Simulation summary

MS2 gives ordered Si<sub>0.5</sub>Sn<sub>0.5</sub> (P-4m2, tetragonal) a volume of 26.7 Å3/atom. LDA gives intermetallic RuNi<sub>4</sub>Al<sub>5</sub> (P4/mmm, tetragonal) a near-Fermi-level density of states (DOS, window half-width ≈ 0.2 eV) of 0.458 states/eV per atom.